α-cristobalite SiO$_2$(101) surface with 4.9 single silanol groups per nm², band of the bend of OH bonded to Hf and Si (one mode per cell) at the reacting site after the step O-HfI3* + H2O → O-HfI2(OH)* + HI (earlier: HfI4 binds at O-H and loses I as HI), 1.6 nm² cell; PBEsol (remark: not checked against measurements; the product may have lower forms; rough, from few k-points); per-cell infrared absorption intensity summed over x and y in the surface plane 150 km/mol